Simulation summary

Calculations on Ba3VO5 [I4/mcm] with PBEsol+U (remark: has imaginary modes) yield an optical permittivity ε_opt of 4.48, a refr. index of 2.12, a birefringence of 0.004, a reflectivity below the band gap of 0.128, a clamped-ion polarisability of 19.5 Å³ per formula unit and a highest LO frequency of the IR-active modes of 806 cm⁻¹.
With r2SCAN and r2SCAN+rVV10, we obtain for ScAs3S6 [P21/m] (remark: has imaginary modes) an optical permittivity ε_opt of 9.68, a refr. index of 3.11, a birefringence of 0.715, a reflectivity below the band gap of 0.264, a clamped-ion polarisability of 38.2 Å³ per formula unit and a highest LO frequency of the IR-active modes of 393 cm⁻¹.
With HSE06 hybrid DFT, we obtain for RbGaS2 [C2/c] an optical permittivity ε_opt of 3.92, a refr. index of 1.98, a birefringence of 0.077, a reflectivity below the band gap of 0.108 and a clamped-ion polarisability of 12.2 Å³ per formula unit.
With r2SCAN meta-GGA, we obtain for Li3BP2O8 [P-1] an optical permittivity ε_opt of 2.48, an ionic permittivity of 4.06, a refr. index of 1.57, a birefringence of 0.042, a reflectivity below the band gap of 0.050 and a clamped-ion polarisability of 11.0 Å³ per formula unit.
With HSE06 hybrid DFT, we obtain for NaAlI4 [Pnma] an optical permittivity ε_opt of 3.35, a refr. index of 1.83, a birefringence of 0.017, a reflectivity below the band gap of 0.086 and a clamped-ion polarisability of 24.9 Å³ per formula unit.
With HSE06 hybrid DFT, we obtain for chalcopyrite-type CuPN2 an optical permittivity ε_opt of 5.44, a refr. index of 2.33, a birefringence of 0.017, a reflectivity below the band gap of 0.160 and a clamped-ion polarisability of 5.45 Å³ per formula unit.
Calculations on CaMoO4 [I41/amd] with HSE06 hybrid DFT yield an optical permittivity ε_opt of 3.10, a refr. index of 1.76, a birefringence of 0.079, a reflectivity below the band gap of 0.076 and a clamped-ion polarisability of 8.79 Å³ per formula unit. In the lab, CaMoO4 (powellite, I41/a) shows a size of the birefringence of 0.011 (at 589 nm). In the lab, CaMoO4 (powellite, tetragonal, I41/a) shows a refractive index of 1.974 (at 589 nm).
Calculations on K3NaSn3Se8 [P4/nbm] with r2SCAN and r2SCAN+rVV10 yield an optical permittivity ε_opt of 5.22, an ionic permittivity of 3.32, a refr. index of 2.28, a birefringence of 0.193, a reflectivity below the band gap of 0.153 and a clamped-ion polarisability of 62.8 Å³ per formula unit.
With r2SCAN meta-GGA, we obtain for LaSiBO5 stillwellite [P3121] (remark: has imaginary modes) an optical permittivity ε_opt of 3.29, a refr. index of 1.81, a birefringence of 0.009, a reflectivity below the band gap of 0.084, a clamped-ion polarisability of 9.48 Å³ per formula unit and a highest LO frequency of the IR-active modes of 1132 cm⁻¹.
With r2SCAN meta-GGA, we obtain for fluornatrocoulsellite (Na3CaMg3AlF14) an optical permittivity ε_opt of 1.92, an ionic permittivity of 5.22, a refr. index of 1.38, a birefringence of 0.006, a reflectivity below the band gap of 0.026 and a clamped-ion polarisability of 14.5 Å³ per formula unit.
With r2SCAN and r2SCAN+rVV10, we obtain for Al2SbP [I-42d] an optical permittivity ε_opt of 9.05, an ionic permittivity of 1.83, a refr. index of 3.01, a birefringence of 0.003, a reflectivity below the band gap of 0.251 and a clamped-ion polarisability of 17.0 Å³ per formula unit.
Calculations on BaZnCl4 [Pnna] with HSE06 hybrid DFT yield an optical permittivity ε_opt of 2.83, a refr. index of 1.68, a birefringence of 0.042, a reflectivity below the band gap of 0.065 and a clamped-ion polarisability of 15.2 Å³ per formula unit.